Calculated properties

Calculations on the band of the rock of SiH2 bonded to Cl and Si (mixed with the motion of the slab's own bonds; one mode per cell) at the reacting site before the step SiH2Cl* → SiH* + HCl(g) (at two bonded surface atoms (Si-SiH2Cl and Si-H)) on otherwise hydrogen-terminated Si(110) surface (cell covering 1.3 square nanometres) with DFT-PBEsol (remark: not checked against measurements; rough, from few k-points) yield an integrated IR absorption intensity per cell, summed over both in-plane polarisations of 1.1 km/mol.

Calculations on the gas-phase ligand exchange Ru(Me-amd)2(CO)2 + Al(CH3)3 → Ru(Me-amd)(CH3)(CO)2 + Al(Me-amd)(CH3)2 (Me-amd: N,N'-dimethylacetamidinate) with r²SCAN-D4//ωB97X-D3(BJ) (remark: not checked against measurements) yield an enthalpy of the singlet transition state for step 2 of 2 relative to the separated reactants at 298 K of -78.1 kJ/mol.

With rev-vdW-DF2, we obtain for the reaction AlI* → Al* + I* on Al-terminated θ-CuAl2(001) (remark: this method puts whole depositions too far uphill) a ΔE_rxn (species adsorbed separately) of -0.23 eV.

With DFT (r2SCAN), we obtain for an O atom (bonded to 3 Ga; 2.47 Å from the defect) at an O vacancy holding one H (charge +1; as H on metal; the missing O was bonded to 3 Ga; nearest metals Ga at 1.7 Å, Ga at 1.8 Å, Ga at 2.4 Å, Ga at 3.0 Å and Ga at 3.1 Å) in amorphous Ga2O3 (remark: such values missed their lab check; a learned potential made the glass; includes a lasting rearrangement of the glass) an oxygen-17 quadrupolar coupling C_Q of 5.58 MHz and a ηQ of 0.33.

Calculations on an O atom (bonded to 1 In, 1 Ga and 1 Zn; 3.62 Å from the defect) at an O vacancy holding one H (charge -1; as H on metal; the missing O was bonded to 1 In, 1 Ga and 2 Zn; nearest metals Zn at 2.1 Å, In at 2.3 Å, Zn at 2.3 Å, Ga at 2.5 Å and Ga at 3.4 Å) in amorphous multicomponent oxide with In, Ga and Zn cations in a mole ratio of 1:1:2 with LAK on r²SCAN geometries (remark: such values missed their lab check; a learned potential made the glass; metals trap two of the electrons, and in HSE06 such forms are almost never as stable as charge +1; includes a lasting rearrangement of the glass) yield an oxygen-17 quadrupolar coupling C_Q of 4.22 MHz.

Calculations on the pre-reaction complex of the gas-phase silylation RuF5 + SiH4 → Ru(SiH3)F4 + HF (multiplicity = 4) with r²SCAN-D4//ωB97X-D3(BJ) (remark: not checked against measurements) yield a ΔH(298 K) relative to separated reactants of -73.8 kJ/mol.

With DFT (LDA), we obtain for polar o-ZrO2 with 6.25% of the cations replaced by Ga and 1.56% of the O sites left vacant as compensation (mechanically free, single SQS configuration Zr30Ga2O63, uniform polarization flip, spacer layers turn polar and polar layers turn into spacers) (remark: the same calculation in r2SCAN+rVV10 missed its lab check; real films switch at far lower fields) an Ec,int from the path's maximum slope, forward direction of 9.1 MV/cm and a theoretical intrinsic coercivity from the steepest slope of the polarization-reversal path, backward of 5.6 MV/cm.

With r²SCAN+rVV10//rev-vdW-DF2, we obtain for the reaction Al(N(CH3)2)(CH3)* → Al(N(CH3)2)* + CH3* on Al-terminated Al3Ti(110) (remark: this method puts whole depositions too far uphill) a ΔE_rxn (species adsorbed separately) of 1.08 eV.

Calculations on InCl3 on clean amorphous InGaZnO4 (0.86 intact molecules per nm²) with HSE06-D3//r²SCAN+rVV10 (remark: not checked against measurements; one small patch, and a learned potential made the glass; counts from the monomer, though the vapour can be largely dimers) yield an adsorption energy, defined as E(adsorbate/surface) − E(surface) − E(free adsorbate) of -3.50 eV.

With PBEsol (partly with r²SCAN force constants) + T-matrix and Boltzmann transport, we obtain for the nitrogen monovacancy (V_N) in zinc-blende boron nitride (+1 charge state, 1 × 10²⁰ defects per cm³, excluding phonon scattering by free carriers) (remark: the same calculation in r2SCAN missed its lab check on dopants that give free carriers; the defect's scattering is probably a little low; from a small supercell, whose images affect the defect strongly; a lower structure may have been missed; this charge state may not be the stable one) a κ_lat at 300 K with boundary scattering (L = 20 nm) of 55.4 W m-1 K-1, a κ_lat at 300 K with boundary scattering (L = 100 nm) of 130 W m-1 K-1 and a κ_lat at 300 K with boundary scattering (L = 1000 nm) of 246 W m-1 K-1.

Calculations on the reaction Ru(chd)(CO)3* → Ru(cyclo[CH2CHCHCHCHCH])(CO)3* + H* on Ru(0001) precovered with 5.0 O per nm² (1.59 nm² cell, chd: 1,3-cyclohexadiene) with r²SCAN+rVV10//rev-vdW-DF2 (remark: the same calculation in rev-vdW-DF2 missed its lab check on clean surfaces' barriers; the barrier may be too high, as the path starts above the reactants' lowest state) yield an Ea from the adsorbed reactant of 1.29 eV and a transition-state energy relative to the gas-phase reactant of -2.34 eV.

Calculations on interstitial F in NiAl in Pm-3m (under 1 bar each of HF and H2, if no compound forms) with DFT (r2SCAN) (remark: not checked against measurements) yield a log10 of the fluorine solubility (atoms per host atom) at 100 °C of -42.9, a log10 of the fluorine solubility (atoms per host atom) at 400 °C of -25.4 and a log10 of the fluorine solubility (atoms per host atom) at 800 °C of -17.3.

Calculations on Si–Ge bond cleavage in SiH2(GeH3)-GeH3 (a cluster model of SiGe) by HF in aqueous solution (explicit solvation by 3 further H2O, 1 mol dm⁻³ etchant, by an associative mechanism) with DLPNO-CCSD(T)/CBS//B3LYP-D4 plus ωB97M-V/SMD solvation (remark: this method missed its lab check; in ωB97M-V/SMD it lies below a neighboring minimum, so is no barrier from that side) yield a ΔG(separated reactants → TS1) for Si-F formation with 2 H transfers at 25 °C of 87.5 kJ/mol and a ΔG‡ for H transfer via TS3 measured from the separated reactants at 25 °C of 93.8 kJ/mol.

Calculations on the reaction Si-H + HF → Si-F + H2 of one molecule with one Si-H bond in hydrogenated amorphous silicon nitride (SiN:H) with 20% H (modelled as Si44N62H26) (at one 1.47 Å bond picked as typical, with the attacked Si bonded to H at 1.47, N at 1.72, N at 1.75 and N at 1.85 Å, and the leaving H to 1 Si, at the transition state) with r²SCAN+rVV10 (remark: the glass is a bond-switching model) yield a partial-Hessian imaginary frequency (remaining host atoms fixed) of 707 cm-1, a d(Si–H) between the attacked and leaving atoms of 1.63 Å, a Si(attacked)–F(molecule) distance of 2.14 Å, a distance between the F of the molecule and the transferred H of 1.14 Å and a H–H distance between the leaving and transferred atoms of 1.01 Å.

With ωB97M-V//ωB97X-D3(BJ), we obtain for the gas-phase dissociative electron attachment e⁻ + As(NMe2)3 → As(NMe2)2⁻ + NMe2 (remark: not checked against measurements) a thermodynamic energy threshold E_thr at 0 K of 1.57 eV.

With ωB97M-V//r²SCAN+rVV10, we obtain for the reaction In* + 3 F* + 3 HCl(g) → In vacancy + InCl3(g) + 3 HF(g) at a top In atom (originally bonded to 3 O and 3 F) on surface-fluorinated bixbyite In2O3(111) (F coverage: 3.4 atoms/nm²) (simulation cell with a 1.78 nm² cross-section parallel to the surface) (remark: r2SCAN+rVV10 missed its lab check on which materials etch) an overall reaction energy, normalised to the number of atoms removed of 4.76 eV.